[r²SCAN] Sc5Au4Zn in P4/mmm: mean net atomic charge of Sc from Bader analysis = 1.62 e, mean net atomic charge of Au from Bader analysis = -1.70 e, mean net atomic charge of Zn from Bader analysis = -1.30 e
[r²SCAN] PdAg8Au3 in P2/m: mean net atomic charge of Pd from Bader analysis = -0.17 e, mean net atomic charge of Ag from Bader analysis = 0.12 e, mean net atomic charge of Au from Bader analysis = -0.27 e
[r²SCAN] AuSc2NpO8 in C2/m: mean net atomic charge of Au from Bader analysis = 1.26 e, mean net atomic charge of Sc from Bader analysis = 2.14 e, mean net atomic charge of Np from Bader analysis = 2.97 e, mean net atomic charge of O from Bader analysis = -1.06 e
[r²SCAN+U] Sr4Ti3MoO12 in C2/m: mean net atomic charge of Sr from Bader analysis = 1.63 e, mean net atomic charge of Ti from Bader analysis = 2.37 e, mean net atomic charge of Mo from Bader analysis = 2.38 e, mean net atomic charge of O from Bader analysis = -1.34 e
[r²SCAN] BaTl2 in P63/mmc: mean net atomic charge of Ba from Bader analysis = 1.21 e, mean net atomic charge of Tl from Bader analysis = -0.61 e
[r²SCAN] Ni5PtSe8 in F-43m: mean net atomic charge of Ni from Bader analysis = 0.48 e, mean net atomic charge of Pt from Bader analysis = -0.07 e, mean net atomic charge of Se from Bader analysis = -0.29 e
[r²SCAN] WMnPt2 in P4/mmm: mean net atomic charge of W from Bader analysis = 0.93 e, mean net atomic charge of Mn from Bader analysis = 0.86 e, mean net atomic charge of Pt from Bader analysis = -0.90 e
[r²SCAN] PrPt4In in F-43m: mean net atomic charge of Pr from Bader analysis = 1.70 e, mean net atomic charge of Pt from Bader analysis = -0.59 e, mean net atomic charge of In from Bader analysis = 0.68 e